Simulation summary

crystal; space group; theory; result
Ra4US6; R-3c; r2SCAN+rVV10; volume 32 Å³ per atom
Ca4AsSe2I; P2/m; r2SCAN+rVV10; "nearest neighbours (Ca–Se) 2.88 Å; nearest neighbours (Ca–As) 2.93 Å; nearest neighbours (Ca–I) 3.13 Å"